According to DFT-LDA, hexagonal HgO ((10-10) in-plane biaxial strain of +1.5%) has a calculated lowest direct band-gap energy E_dir of 1.574 eV.
At the HSE06 hybrid DFT level, Pb3MgS4 (R-3m) shows a calculated lowest direct band-gap energy E_dir of 1.202 eV.
According to HSE06+D3(BJ), C10H6S2 (P-1) has a calculated lowest direct band-gap energy E_dir of 3.183 eV.
According to AK13, AlGa2B2As5 (Cm) ((010) in-plane biaxial strain of +1%) has a calculated lowest direct band-gap energy E_dir of 1.513 eV.